## fluorite-type CoSi2 in Fm-3m, No. 225, (001) biaxial strain, ε = +0.8%
MACE-MPA-0 (machine-learned potential) results
total energy per atom referenced to zero strain: 0.864 meV/atom
mean in-plane stress (negative in compression): 1.333 GPa